Computed values

Calculations on a shorted capacitor of monoclinic (P21/c) Hf0.5Zr0.5O2 (001) between Pt(110) electrodes (8 cation planes thick, ordered alloy, clamped to the polar phase's lattice, twofold axis a along the polar phase's long axis, fcc Pt strained to fit the film, abrupt single-domain model) with LDA on r2SCAN+rVV10 geometries (remark: not checked against measurements; the electrode is strained by up to 5.7%; an electrode reconstructed; an electrode reconstructed in the reference capacitor) yield an energy difference ΔE with respect to the equivalent polar-film capacitor of -26 meV per formula unit and an interfacial and field component of the energy relative to the capacitor with a polar film of 0.14 J m-2.
Calculations on a Hf0.5Zr0.5O2(100) thin-film capacitor (tetragonal P42/nmc phase, Ru(0001) electrodes, short-circuited) (8 cation planes thick, ordered alloy, clamped to the polar phase's lattice, pseudocubic indices, fourfold axis in the plane along the polar phase's long axis, hcp Ru strained to fit the film, abrupt single-domain model) with RPBE on r2SCAN+rVV10 geometries (remark: not checked against measurements; the electrode is strained by up to 5.9%) yield an energy difference ΔE with respect to the equivalent polar-film capacitor of 79 meV per formula unit and an interfacial and field component of the energy relative to the capacitor with a polar film of 0.15 J m-2.
Calculations on a shorted capacitor of monoclinic (P21/c) HfO2 (001) between Rh(110) electrodes (8 cation planes thick, clamped to the polar phase's lattice, twofold axis a along the polar phase's long axis, fcc Rh strained to fit the film, abrupt single-domain model) with LDA on r2SCAN+rVV10 geometries (remark: not checked against measurements) yield an energy difference ΔE with respect to the equivalent polar-film capacitor of -38 meV per formula unit and an interfacial and field component of the energy relative to the capacitor with a polar film of 0.07 J m-2.
Calculations on a shorted capacitor of tetragonal (P42/nmc) Hf0.5Zr0.5O2 (100) between RuAl(110) electrodes (8 cation planes thick, ordered alloy, clamped to the polar phase's lattice, pseudocubic indices, fourfold axis in the plane along the polar phase's long axis, CsCl-type RuAl strained to fit the film, abrupt single-domain model) with PBEsol with a finer k-mesh on r2SCAN+rVV10 geometries (remark: not checked against measurements) yield an energy difference ΔE with respect to the equivalent polar-film capacitor of 54 meV per formula unit.
With PBEsol on r2SCAN+rVV10 geometries, we obtain for a shorted capacitor of monoclinic (P21/c) HfO2 (001) between Ru(0001) electrodes (8 cation planes thick, clamped to the polar phase's lattice, twofold axis a along the polar phase's long axis, hcp Ru strained to fit the film, abrupt single-domain model) (remark: not checked against measurements; the electrode is strained by up to 6.4%) an energy difference ΔE with respect to the equivalent polar-film capacitor of -39 meV per formula unit and an interfacial and field component of the energy relative to the capacitor with a polar film of 0.13 J m-2.